First-principles data

Task: estimate the DFT-HSE06 result for N incorporated on the O sublattice (N(O)) (site 2 of 2) in a sheet of molybdenum(VI) dichloride dioxide (MoO2Cl2) (on 1 of 8 sublattice sites).
Answer: calculated width of the largest electronic gap close to EF 2.010 eV, calculated HOMO-LUMO gap 1.410 eV, total spin magnetic moment of the cell 1 μB and maximum spin magnetic moment on a single atom 0.415 μB

Q: What does r2SCAN+rVV10 give for a neutral Al-on-Si antisite in CoAl6Si2 (space group P31m) (27-atom cell)?
A: The average DOS within approximately ±0.4 eV of the Fermi level is 0.243 states/eV per atom.